First-principles data

With DFT (LDA), we obtain for tin-alloyed rutile TiO2 containing 7 Sn in place of Ti per 8 formula units (one quasi-random cell, stress-free, space group Immm, the ideal rutile cell's axes a ≤ b) (remark: the same calculation in r2SCAN+rVV10 missed its lab check; undoped rutile TiO2 comes out much too soft) a polar soft-mode frequency ω_SM along a of 205 1/cm, a frequency of the soft mode polarized along b of 205 1/cm, a soft-mode wavenumber along c of 407 1/cm, a soft-mode fraction of the ionic dielectric tensor component ε_ion,aa of 0.11, a b-axis soft-mode contribution normalized to the b-axis ionic dielectric constant of 0.11 and a soft-mode fraction of the ionic dielectric tensor component ε_ion,cc of 0.83. With rev-vdW-DF2//r2SCAN+rVV10, we obtain for the reaction [C4H9S]* + MoO2Cl2 → Cl* + [C4H9S]MoO2Cl* at a full inhibitor layer of butanethiol (bound by BuSH → C4H9S* + ½ H2; 5.7 per nm²), less one molecule per cell, on bare Ru(0001) (1.57 nm² cell) (remark: not checked against measurements; the separated products may be too high) an overall energy change of reaction from isolated reactants to isolated products of 1.11 eV. Calculations on an O atom (neighbours Ga at 1.85 Å (which has 5 O), Zn at 1.92 Å (4 O), Zn at 1.94 Å (4 O)) in amorphous indium gallium zinc oxide with an atomic ratio of In:Ga:Zn = 1:3:2 (defect-free, melt-quenched sample 3, broadened by 1 eV, energy scale aligned to the experimental peak of ZnO) with r2SCAN with half a core hole (remark: not checked against measurements; a learned potential made the glass) yield an O K-edge XAS peak cross-section (1st of 3 peaks) of 1.38 Mb, an O K-edge XANES peak height (absolute cross section, 2nd of 3 peaks) of 0.55 Mb and an O K-edge XAS peak height (absolute cross section, 3rd of 3 peaks) of 0.55 Mb. With DFT-PBEsol, we obtain for La,F-codoped polar orthorhombic Hf0.5Zr0.5O2 (Pca2₁) with La on 12.5% of cation sites and F on 6.25% of anion sites (fully relaxed, single Hf14Zr14La4O60F4 SQS) (remark: not checked against measurements) a calculated band gap E_g (counting any defect levels) of 3.93 eV. With scalar-relativistic r2SCAN, we obtain for an isolated neutral I–Ta atom pair (lowest-lying state found, rV(r)/(Z_1Z_2) in atomic units) (remark: not checked against measurements) a screening function at an interatomic distance of 0.9 Å of 0.00761 and a screening function at an interatomic distance of 1 Å of 0.00543. With HSE06 + transition-state theory with a kT/h prefactor, we obtain for a regular Si-N bond near the interface of Si2N2O on Si(001) (2.2 Å into the amorphous Si2N2O from interface 1, total charge 0, reaction: Si-N + HF → Si-F + H-N) (remark: one path at one site in one model; the bonds that change differ from those named; may include a change elsewhere in the stack; more than one step, with one saddle converged; not checked against measurements) a log10(k_f/s⁻¹) with zero-point energy correction at 125 °C of 5.8, a log10(k_f/s⁻¹) with zero-point energy correction at 400 °C of 8.9, a log10 of the reverse-reaction rate per second with zero-point vibrational energy correction, 125 °C of -17.5 and a log10 of the reverse-reaction rate per second with zero-point vibrational energy correction, 400 °C of -4.9. Calculations on TaP (space group I41md) with RPBE on rescaled r2SCAN geometries (remark: not checked against measurements) yield a bulk Sharvin conductance per unit area in the [11-1] direction at room temperature of 0.0309 ×10¹⁵ S/m². With ωB97M-V/SMD//B3LYP-D4 with no outer waters, we obtain for the [Ca(H2PO4)(H2O)7]⁺ cation in water (dodecahedral, singlet, ligand bound by 1 phosphoryl O, protonated at phosphoryl O ×2; ligand, in any protonation state: phosphate) a Ca charge in Knizia's intrinsic atomic orbital scheme of 1.76 e, an IAO fragment charge of the H2PO4 ligand of -0.81 e, a mean IAO fragment charge per aquo ligand of 0.01 e and a charge of the most positive hydrogen atom in the intrinsic atomic orbital basis of 0.435 e. Calculations on the reaction NHNH* → NHN* + H* on N/Ti-terminated TiN(100) with harmonic transition-state theory on RPBE//rev-vdW-DF2 yield a log10 of the forward rate constant in s⁻¹ at 200 °C of -2.6, a log10 of the forward rate constant in s⁻¹ at 300 °C of 0.1, a log10 of the forward rate constant in s⁻¹ at 400 °C of 2.0, a log10(k_rev/s⁻¹) at 300 °C, per site at unit coverages of 6.3 and a log10 of the reaction probability per gas-surface collision at 300 °C of -6.0. Calculations on interstitial H in amorphous Ga-Zn-O with an Ga/Zn atomic ratio of 1/2 (per-site values, averaged) with DFT-r2SCAN (remark: a learned potential made the glass; not checked against measurements) yield a smallest single-jump barrier for the proton to move to another O, charge +1 of 0.60 eV. With DFT-HSE06, we obtain for Ge on N's site in wurtzite GaN (space group P63mc) (charge +1, spin 1, about C3v symmetry, nucleus: Ga with 4 N at 1.94 to 1.97 Å, 3.69 Å from the atom with the most spin, mean of 6 alike) (remark: the isotropic part lacks core polarization) an isotropic hyperfine parameter a(⁶⁹Ga) of -4.20 MHz and a ⁶⁹Ga anisotropic hyperfine parameter b (A∥ = a + 2b) of 0.24 MHz. Calculations on N_O in rutile stannic oxide (space group P4_2/mnm) (charge +3, spin 1, about C1 symmetry, nucleus: Sn with 6 O at 1.96 to 2.30 Å, 3.15 Å from the atom with the most spin) with DD-PBE0 on HSE06 geometries (remark: this charge is never the stable one) yield a Voronoi spin population of the atom of 0.008 electrons. Calculations on an amorphous SiO2 MIM capacitor with (110)-oriented W electrodes, 1.8 added O atoms per nm² and one W replaced by Al (electrode surface layer at interface 1, local coordination 2×O + 8×W, areal concentration 8.8×10¹³ cm⁻²) with DFT-r2SCAN (remark: one site in one model) yield a d(Al–O), shortest bond of the Al atom of 1.93 Å and a Q_Bader(Al) of 1.64 e. Calculations on an extra Ru atom in organosilicate glass (SiCOH) with CH2 as a quarter of its bridges (mean over cells' lowest sites) with r2SCAN+rVV10 on r2SCAN geometries (remark: not checked against measurements; the glass is a bond-switching model; an electronic state is unsure; inside a band) yield an ε(+3/+2) − E_v of -1.30 eV. Calculations on a missing N atom near the SiO2-on-Si3N4 interface (layer: amorphous Si3N4, distance from interface 1: 3.1 Å, bonded atoms: 3 Si) with HISS (remark: one site in one model; a metastable level in HSE06; the glass itself may hold the carrier; a nearby site is lower; a lower state of another sort isn't counted; the same calculation in HSE06 missed its lab check) yield a -1/-2 CTL referenced to the VBM of amorphous Si3N4 of 4.52 eV. Calculations on polar o-Hf0.5Zr0.5O2 with 6.25% of the cations replaced by Ge ((001) epitaxial film, +2% biaxial strain, alloy modeled by one Hf15Zr15Ge2O64 SQS) with r2SCAN+rVV10 yield an effective coordination number around O of 3.1 and a mean O bond length of 2.113 Å. With r2SCAN+rVV10, we obtain for the band of the Si-H stretch of SiH bonded to Ge and two Si (one mode per cell) at the reacting site after the step SiH3CH3(g) → SiH2CH3* + H* (at the two atoms of one dimer (bare Si and bare Ge)) on clean, 2×1-reconstructed (001) face of silicon (in-plane cell area of 2.4 nm²) (remark: not checked against measurements; this method's intensities are noisy on Si and Ge, and weak ones by twofold or more; the product may have lower forms) an infrared band strength per cell for out-of-plane polarisation of 9.9 km/mol. With ωB97M-V//ωB97X-D3(BJ), we obtain for the gas-phase ion-pair formation e⁻ + TiCl3(OiPr) → TiCl3⁻ + OiPr⁺ (rearranged) + e⁻ (remark: not checked against measurements) a thermochemical threshold at 0 K of 7.34 eV. With r2SCAN+rVV10//rev-vdW-DF2, we obtain for the reaction Ta(N(CH3)2)5(g) + 3 Al(CH3)3(g) → Al3Ta(s) + 5 CH3NCH2(g) + 2 C2H6(g) + 5 CH4(g) (remark: this method missed its lab check, putting depositions too far uphill) a reaction energy without zero-point or thermal corrections of 1.41 eV, a Gibbs reaction energy at 200 °C, all gases at 1 bar each of -3.53 eV, a Gibbs reaction energy at 300 °C, all gases at 1 bar each of -4.49 eV and a Gibbs reaction energy at 400 °C, all gases at 1 bar each of -5.44 eV. Calculations on O atom loss from gaseous SiOCl2 to form SiCl2 with CCSD(T)//ωB97X-D3(BJ) (remark: not checked against measurements) yield a bond dissociation energy at 0 K of 5.46 eV. Calculations on an O atom (of a hydroxyl; neighbours Zn at 2.16 Å (which has 4 O), In at 2.25 Å (5 O), Zn at 2.26 Å (5 O); H at 0.974 Å; 0.97 Å from the defect) at interstitial H (charge +1; as a hydroxyl; nearest metals Zn at 2.2 Å, Zn at 2.3 Å, In at 2.7 Å, In at 2.8 Å and Zn at 2.9 Å) in amorphous InZnO_x (In/Zn = 1/3) with DFT-r2SCAN (remark: such values missed their lab check; a learned potential made the glass) yield a ¹⁷O C_Q of -5.52 MHz and a quadrupolar asymmetry parameter η_Q of 0.26. With PBE0-D3(BJ)//ωB97X-D3(BJ), we obtain for the gas-phase ion-pair formation e⁻ + MoOCl(OiPr) → MoCl(OiPr)⁺ + O⁻ + e⁻ (remark: not checked against measurements) a thermochemical threshold at 0 K of 12.36 eV. With rev-vdW-DF2, we obtain for solid Au(C11H20N2)(Me) (C11H20N2 has SMILES CC(C)(C)n1[c-][n+](C(C)(C)C)cc1) (molecular crystal in the P21/c structure, primitive cell of 8 formula units) (remark: this method missed its lab check on differences between like compounds; this functional's sublimation energies depend on the pseudopotentials) a ΔE_sub (static, no vibrations) of 117.3 kJ mol⁻¹, an estimated sublimation enthalpy ΔH_sub at 298 K (static ΔE_sub − 2RT) of 112.4 kJ mol⁻¹, an intermolecular cohesive energy (molecules fixed in their crystal conformation) of 120.5 kJ mol⁻¹ and a negative of the intramolecular strain energy in the crystal of -3.1 kJ mol⁻¹. Calculations on the aqueous cleavage of the Si-O bond of SiF2-O in the ring SiF2O(SiH2O)2 (a cluster model of strained SiO2) by water (3 further explicit waters, in pure water, associative path) with r2SCAN-D4/SMD//B3LYP-D4 (remark: this method missed its lab check) yield a Gibbs free energy of the reactant complex relative to the separated reactants at 25 °C of 14.6 kJ mol⁻¹, a ΔG_TS1 relative to the sum of the isolated reactants (Si–O bond making, T = 25 °C) of 35.6 kJ mol⁻¹, a free-energy difference at 25 °C (first intermediate, an adduct, minus separated reactants) of 27.2 kJ mol⁻¹, a TS2 free energy referenced to the free reactants (H-transfer step, T = 25 °C) of 20.7 kJ mol⁻¹, a ΔG of the second intermediate vs. separated reactants (adduct, 25 °C) of 20.7 kJ mol⁻¹ and a Gibbs energy of the third activated complex (breaking of the Si-O bond and transfer of H) minus that of the separated reactants at 25 °C of 25.5 kJ mol⁻¹. With transition-state theory on ωB97M-V//r2SCAN+rVV10, we obtain for the reaction O-MoOCl3* + H2O → O-MoCl3(OH)2* (addition across a double bond; following O-H* + MoOCl4 → O-MoOCl3* + HCl; the grafted Mo is bonded to one O of the surface) on α-cristobalite SiO2(101) with 4.9 single silanols per nm² (1.63 nm² cell) (remark: not checked against measurements; a higher saddle may lie on the way) a log10 k_ads→TS (k in s⁻¹) at 300 °C of -4.7 and a log10 k_ads→TS (k in s⁻¹) at 400 °C of -2.2. With B2GP-PLYP-D3(BJ)//ωB97X-D3(BJ), we obtain for dissociative electron attachment to gas-phase W(CO)3 producing W(CO)2⁻ and CO (remark: not checked against measurements) a thermochemical threshold at 0 K of 1.40 eV. Calculations on an O atom (bonded to 1 In and 2 Ga at 1.83 to 2.23 Å) in amorphous In-Ga-Zn oxide (In:Ga:Zn = 2:1:1) (defect-free, quenched sample 3) with HSE06 on r2SCAN geometries (remark: such values missed their lab check; a learned potential made the glass) yield a ¹⁷O C_Q of 5.92 MHz. With HSE06 on r2SCAN geometries, we obtain for an O atom (bonded to 4 In; 3.07 Å from the defect) at interstitial H (charge +1; as a hydroxyl; nearest metals In at 2.5 Å, In at 2.7 Å, In at 2.8 Å, In at 2.8 Å and In at 2.9 Å) in amorphous InZnO_x (In/Zn = 5/1) (remark: such values missed their lab check; a learned potential made the glass) a ¹⁷O C_Q of -2.34 MHz. Calculations on an O atom (of a hydroxyl; neighbours Zn at 2.04 Å (which has 5 O), Zn at 2.09 Å (4 O), In at 2.15 Å (6 O); H at 1.028 Å; 1.03 Å from the defect) at interstitial H (charge +1; as a hydroxyl; nearest metals Zn at 2.5 Å, Zn at 2.7 Å, In at 2.7 Å, Zn at 2.7 Å and Ga at 2.8 Å) in amorphous indium gallium zinc oxide with an atomic ratio of In:Ga:Zn = 1:3:6 with LAK ΔSCF on r2SCAN geometries (remark: a learned potential made the glass; includes a lasting rearrangement of the glass; without the cell's charged background, about 0.2 eV higher per unit of positive charge) yield an O 1s core-level binding energy shift relative to the O average in the defect-free film of 0.56 eV. With PBE0-D3(BJ)//ωB97X-D3(BJ), we obtain for the insertion AlF3(g) + SiH2(g) → Al(SiH2F)F2(g) a heat of reaction ΔH at 298 K of -195.9 kJ mol⁻¹. Calculations on interstitial O2 in amorphous In-Zn-O (In:Zn = 1:1) (at a site beside a void where it rests at charge 0 as a triplet O2 molecule, with O bonded to In at 2.60 Å, and O bonded to Zn at 2.29 Å, Zn at 2.40 Å, Fermi level at the conduction band minimum, against O2 gas) with DFT-HSE06 (remark: a learned potential made the glass; not checked against measurements, and a related check on crystals missed; without dispersion; one site in one model) yield a ΔE_f (charge 0) of 1.95 eV and a ΔE_f (charge -2) of 1.03 eV. Calculations on the gas-phase reaction CaEt2 → CaHEt + C2H4 with transition-state theory on PBE0-D3(BJ) (remark: not checked against measurements; the saddle lies below the separated products) yield a log10 of the high-pressure-limit unimolecular rate constant k∞ in s⁻¹ at 200 °C of 4.6, a log10 of the high-pressure-limit unimolecular rate constant k∞ in s⁻¹ at 300 °C of 6.2 and a log10 of the high-pressure-limit unimolecular rate constant k∞ in s⁻¹ at 400 °C of 7.3.